First-principles data

Crystal, Theory, Remark, Activation energy from the adsorbed reactant [eV]
SiN* → N* + Si* on Al-terminated θ-CuAl2(001), r²SCAN+rVV10//rev-vdW-DF2, the same calculation in rev-vdW-DF2 missed its lab check; the saddle has no imaginary mode on a rigid slab, 0.48